formula  space group  case  theory  density of states within about 0.4 eV of the Fermi energy [states/eV per atom]
PdCuAl2  Fm-3m  Co substituting for Pd, 1 in 8  r2SCAN+rVV10  0.229